Simulation summary

With HSE, we obtain for monoclinic H2TeO4 (space group P2_1/c) a calculated band gap of 3.96 eV.

Calculations on cubic Sn6SiO8 (space group F-43m) with r²SCAN yield a formation energy of -1.67 eV per atom.

Calculations on the (115) surface of Ni15CuSb4 (space group P4/mmm) with RPBE (remark: on (115), nearest to Ni) yield a barrier to splitting gaseous CO2 in RPBE of 1 eV, an energy of CO2's fragments side by side in RPBE of 0.08 eV and a transition-state energy for splitting CO2 in RPBE of 1.00 eV.

With HSE, we obtain for monoclinic Cs2GeSe3 (space group C2/m) a calculated band gap of 2.69 eV.

With r²SCAN, we obtain for cubic Rb7LiSi8 (space group Pa-3) a density of 2.54 g/cm³, an energy above competing phases of -14 meV/atom and a cohesive energy of 2.92 eV/atom.

Calculations on Ca3Be2As2S2 (space group R-3m) with HSE yield a calculated band gap of 1.50 eV.

With r²SCAN+rVV10, we obtain for MnHf3Se7 (space group C2/m) a density of 7.13 g/cm³, an energy above competing phases of 11 meV/atom and a cohesive energy of 5.28 eV/atom.

With r²SCAN, we obtain for the tetragonal Ag8PbMg16ZnGa6S32(201) surface (space group P-42m) a surface energy of 0.62 J/m².